Computed values

crystal  symmetry  method  ΔEf [eV per atom]
Na1 O5 Sc1 Zn3  P3m1  DFT-HSE06  -2.10